DFT results

When the gas-phase reaction AlCl2(OtBu) → AlCl2 + OtBu is calculated with a collision-limit estimate on r²SCAN-D4//PBE0-D3(BJ) (remark: not checked against measurements), the upper-bound log10 k(p→∞) at 200 °C, with k in s⁻¹ is -30.3, the upper-bound log10 k(p→∞) at 300 °C, with k in s⁻¹ is -21.5 and the upper-bound log10 k(p→∞) at 400 °C, with k in s⁻¹ is -15.4.
When the gas-phase reaction TaCl4(OCH2CF3) → TaCl4 + OCH2CF3 is calculated with a collision-limit estimate on r²SCAN-D4//PBE0-D3(BJ) (remark: not checked against measurements), the upper-bound log10 k(p→∞) at 200 °C, with k in s⁻¹ is -21.7, the upper-bound log10 k(p→∞) at 300 °C, with k in s⁻¹ is -14.4 and the upper-bound log10 k(p→∞) at 400 °C, with k in s⁻¹ is -9.3.
We ran a collision-limit estimate on PBE0-D3(BJ) on the gas-phase reaction PMe2(OtBu) → PMe2 + OtBu (remark: not checked against measurements) and found that its upper-bound log10 k(p→∞) at 200 °C, with k in s⁻¹ is -17.4, its upper-bound log10 k(p→∞) at 300 °C, with k in s⁻¹ is -10.9 and its upper-bound log10 k(p→∞) at 400 °C, with k in s⁻¹ is -6.3.
We ran a collision-limit estimate on CCSD(T)//PBE0-D3(BJ) on the gas-phase reaction Cu(MeCp)2 → Cu(MeCp) + MeCp (remark: not checked against measurements; a large T1 diagnostic) and found that its upper-bound log10 k(p→∞) at 200 °C, with k in s⁻¹ is -4.2, its upper-bound log10 k(p→∞) at 300 °C, with k in s⁻¹ is -0.1 and its upper-bound log10 k(p→∞) at 400 °C, with k in s⁻¹ is 2.8.
When the gas-phase reaction Ta(OH)5 → Ta(OH)4 + OH is calculated with a collision-limit estimate on PBE0-D3(BJ) (remark: not checked against measurements), the upper-bound log10 k(p→∞) at 200 °C, with k in s⁻¹ is -31.8, the upper-bound log10 k(p→∞) at 300 °C, with k in s⁻¹ is -23.0 and the upper-bound log10 k(p→∞) at 400 °C, with k in s⁻¹ is -16.8.
We ran a collision-limit estimate on r²SCAN-D4//PBE0-D3(BJ) on the gas-phase reaction GaMe3(thf) → GaMe3 + THF (thf: tetrahydrofuran) (remark: not checked against measurements) and found that its upper-bound log10 k(p→∞) at 200 °C, with k in s⁻¹ is 11.6 and its upper-bound log10 k(p→∞) at 300 °C, with k in s⁻¹ is 12.7.
We ran a collision-limit estimate on CCSD(T)//PBE0-D3(BJ) on the gas-phase reaction [In(OH)3]2 → 2 In(OH)3 (remark: not checked against measurements) and found that its upper-bound log10 k(p→∞) at 200 °C, with k in s⁻¹ is -5.0, its upper-bound log10 k(p→∞) at 300 °C, with k in s⁻¹ is -1.0 and its upper-bound log10 k(p→∞) at 400 °C, with k in s⁻¹ is 1.8.
We ran a collision-limit estimate on r²SCAN-D4//PBE0-D3(BJ) on the gas-phase reaction SnCl → Sn + Cl (remark: not checked against measurements; spin-orbit coupling is treated only roughly) and found that its upper-bound log10 k(p→∞) at 200 °C, with k in s⁻¹ is -27.0, its upper-bound log10 k(p→∞) at 300 °C, with k in s⁻¹ is -19.8 and its upper-bound log10 k(p→∞) at 400 °C, with k in s⁻¹ is -14.8.
When the gas-phase reaction TaCl4(OMe) → TaCl4 + OMe is calculated with a collision-limit estimate on ωB97M(2)//PBE0-D3(BJ) (remark: not checked against measurements), the upper-bound log10 k(p→∞) at 200 °C, with k in s⁻¹ is -24.9, the upper-bound log10 k(p→∞) at 300 °C, with k in s⁻¹ is -17.3 and the upper-bound log10 k(p→∞) at 400 °C, with k in s⁻¹ is -11.9.
When the gas-phase reaction Fe(CO)4(CNMe) → Fe(CO)4 + CNMe (CNMe: methyl isocyanide) is calculated with a collision-limit estimate on ωB97M-V//PBE0-D3(BJ) (remark: not checked against measurements; unsure, as CCSD(T) disagrees; a ground state's spin is unsure), the upper-bound log10 k(p→∞) at 200 °C, with k in s⁻¹ is 1.7, the upper-bound log10 k(p→∞) at 300 °C, with k in s⁻¹ is 4.7 and the upper-bound log10 k(p→∞) at 400 °C, with k in s⁻¹ is 6.9.
We ran a collision-limit estimate on ωB97M-V//PBE0-D3(BJ) on the gas-phase reaction Sn(vinyl)4 → Sn(vinyl)3 + vinyl (remark: not checked against measurements) and found that its upper-bound log10 k(p→∞) at 200 °C, with k in s⁻¹ is -16.2, its upper-bound log10 k(p→∞) at 300 °C, with k in s⁻¹ is -10.0 and its upper-bound log10 k(p→∞) at 400 °C, with k in s⁻¹ is -5.7.
When the gas-phase reaction TaCl5(NH2Me) → TaCl5 + MeNH2 is calculated with a collision-limit estimate on ωB97M(2)//PBE0-D3(BJ) (remark: not checked against measurements), the upper-bound log10 k(p→∞) at 200 °C, with k in s⁻¹ is 3.3, the upper-bound log10 k(p→∞) at 300 °C, with k in s⁻¹ is 5.9 and the upper-bound log10 k(p→∞) at 400 °C, with k in s⁻¹ is 7.7.
We ran a collision-limit estimate on ωB97M(2)//PBE0-D3(BJ) on the gas-phase reaction TiCl3(NSi2H6) → TiCl3 + NSi2H6 (NSi2H6: disilylamido) (remark: not checked against measurements) and found that its upper-bound log10 k(p→∞) at 200 °C, with k in s⁻¹ is -22.0, its upper-bound log10 k(p→∞) at 300 °C, with k in s⁻¹ is -14.8 and its upper-bound log10 k(p→∞) at 400 °C, with k in s⁻¹ is -9.7.
When the gas-phase reaction Rh(allyl)(C2H4)2 → Rh(allyl)(C2H4) + C2H4 is calculated with a collision-limit estimate on ωB97M(2)//PBE0-D3(BJ) (remark: not checked against measurements), the upper-bound log10 k(p→∞) at 200 °C, with k in s⁻¹ is 3.5, the upper-bound log10 k(p→∞) at 300 °C, with k in s⁻¹ is 6.1 and the upper-bound log10 k(p→∞) at 400 °C, with k in s⁻¹ is 7.9.
We ran a collision-limit estimate on CCSD(T)//PBE0-D3(BJ) on the gas-phase reaction Sr(MeCp)2 → Sr(MeCp) + MeCp (remark: not checked against measurements) and found that its upper-bound log10 k(p→∞) at 200 °C, with k in s⁻¹ is -20.6, its upper-bound log10 k(p→∞) at 300 °C, with k in s⁻¹ is -13.5 and its upper-bound log10 k(p→∞) at 400 °C, with k in s⁻¹ is -8.6.
We ran a collision-limit estimate on ωB97M(2)//PBE0-D3(BJ) on the gas-phase reaction BEtCl2 → BCl2 + Et (remark: not checked against measurements) and found that its upper-bound log10 k(p→∞) at 200 °C, with k in s⁻¹ is -28.4, its upper-bound log10 k(p→∞) at 300 °C, with k in s⁻¹ is -20.0 and its upper-bound log10 k(p→∞) at 400 °C, with k in s⁻¹ is -14.2.
When the gas-phase reaction Mo(NMe2)5 → Mo(NMe2)4 + NMe2 is calculated with a collision-limit estimate on PBE0-D3(BJ) (remark: not checked against measurements), the upper-bound log10 k(p→∞) at 200 °C, with k in s⁻¹ is 6.9, the upper-bound log10 k(p→∞) at 300 °C, with k in s⁻¹ is 9.1 and the upper-bound log10 k(p→∞) at 400 °C, with k in s⁻¹ is 10.6.
We ran a collision-limit estimate on ωB97M-V//PBE0-D3(BJ) on the gas-phase reaction Nb(NtBu)Me3 → Nb(NtBu)Me2 + Me (remark: not checked against measurements) and found that its upper-bound log10 k(p→∞) at 200 °C, with k in s⁻¹ is -15.1, its upper-bound log10 k(p→∞) at 300 °C, with k in s⁻¹ is -9.2 and its upper-bound log10 k(p→∞) at 400 °C, with k in s⁻¹ is -5.1.
When the gas-phase reaction Ta(NMe2) → Ta + NMe2 is calculated with a collision-limit estimate on ωB97M(2)//PBE0-D3(BJ) (remark: not checked against measurements; spin-orbit coupling is treated only roughly), the upper-bound log10 k(p→∞) at 200 °C, with k in s⁻¹ is -18.0, the upper-bound log10 k(p→∞) at 300 °C, with k in s⁻¹ is -12.1 and the upper-bound log10 k(p→∞) at 400 °C, with k in s⁻¹ is -7.9.
When the gas-phase reaction Mo(OMe)4 → Mo(OMe)3 + OMe is calculated with a collision-limit estimate on r²SCAN-D4//PBE0-D3(BJ) (remark: not checked against measurements; a ground state's spin is unsure), the upper-bound log10 k(p→∞) at 200 °C, with k in s⁻¹ is -13.6, the upper-bound log10 k(p→∞) at 300 °C, with k in s⁻¹ is -7.8 and the upper-bound log10 k(p→∞) at 400 °C, with k in s⁻¹ is -3.7.
When the gas-phase reaction SeCl(NEt2) → SeCl + NEt2 is calculated with a collision-limit estimate on r²SCAN-D4//PBE0-D3(BJ) (remark: not checked against measurements), the upper-bound log10 k(p→∞) at 200 °C, with k in s⁻¹ is -4.7, the upper-bound log10 k(p→∞) at 300 °C, with k in s⁻¹ is -0.6 and the upper-bound log10 k(p→∞) at 400 °C, with k in s⁻¹ is 2.3.
When the gas-phase reaction Ru(CO)4(OH2) → Ru(CO)3(OH2) + CO is calculated with a collision-limit estimate on PBE0-D3(BJ) (remark: not checked against measurements), the upper-bound log10 k(p→∞) at 200 °C, with k in s⁻¹ is 5.3, the upper-bound log10 k(p→∞) at 300 °C, with k in s⁻¹ is 7.5 and the upper-bound log10 k(p→∞) at 400 °C, with k in s⁻¹ is 9.0.
When the gas-phase reaction La(iPr)3 → La(iPr)2 + iPr is calculated with a collision-limit estimate on PBE0-D3(BJ) (remark: not checked against measurements), the upper-bound log10 k(p→∞) at 200 °C, with k in s⁻¹ is -6.5, the upper-bound log10 k(p→∞) at 300 °C, with k in s⁻¹ is -1.9 and the upper-bound log10 k(p→∞) at 400 °C, with k in s⁻¹ is 1.4.
We ran a collision-limit estimate on r²SCAN-D4//PBE0-D3(BJ) on the gas-phase reaction ScCl2(SMe) → ScCl2 + SMe (remark: not checked against measurements) and found that its upper-bound log10 k(p→∞) at 200 °C, with k in s⁻¹ is -21.0, its upper-bound log10 k(p→∞) at 300 °C, with k in s⁻¹ is -14.2 and its upper-bound log10 k(p→∞) at 400 °C, with k in s⁻¹ is -9.3.